Simulation summary

When the 197Au Mössbauer parameters of PtAu$_2$Zn$_3$ (C2/c) is calculated with DFT-r2SCAN, the quadrupole splitting (Au) is -1.62 mm/s, the field gradient Vzz (Au) is -15.1 ×10²¹ V/m² and the field gradient's asymmetry (Au) is 0.26.

We ran DFT-HSE06 on Si-site Ni (Ni$_{\mathrm{Si}}$) in a-La$_{18.18}$Si$_{18.18}$O$_{63.64}$ (at.%) (site-averaged) (remark: this method failed its lab check; a learned potential made the glass) and found that its transition level above valence band (-1/-2) is 2.27 eV, its transition level below conduction band (-1/-2) is 3.56 eV, its transition level above valence band (-2/-3) is 4.49 eV and its transition level below conduction band (-2/-3) is 1.35 eV.

We ran DFT-r2SCAN on Sc$_4$FePt (C2/c) and found that its field gradient Vzz (Pt) is 9.03 ×10²¹ V/m² and its field gradient's asymmetry (Pt) is 0.47.

When a neutral missing Be atom (v$_{\mathrm{Be}}$) in Cu$_2$BeGeS$_4$ (I$\bar{4}$2m) (under beryllium-rich conditions) is calculated with DFT-r2SCAN (remark: ends as Cu on Be's site beside a vacancy of Cu), the change of net moment is 0.0 μB.

When FeMo$_2$O$_8$(O$_2$) (P$\bar{1}$) is calculated with r2SCAN+rVV10, the energy of formation is -1.49 eV/atom.

We ran r2SCAN+U+rVV10 on Fe$_2$OsCl$_8$ (P$\bar{1}$) and found that its electron mass within layers is 18 m_e, its electron density of states mass is 15 m_e, its effective density of conduction states at 300 K is 1.4e+21 per cm³, its distance to the next conduction band of its spin is 0.28 eV, its hole mass is 8.6 m_e and its hole mass within layers is 13 m_e.

We ran DFT-HSE06 on Cu$_3$Sn$_3$S$_8$ (R$\bar{3}$m) and found that its sizes of the largest moments within atomic spheres (Cu) is 0.50 μB.

We ran r2SCAN shifted to the HSE06 gap on CsCrOsO$_6$ (P312) and found that its direct absorption at 589 nm is 45 per μm and its efficiency of an ideal solar cell 0.5 μm thick by direct absorption is 31.1 %.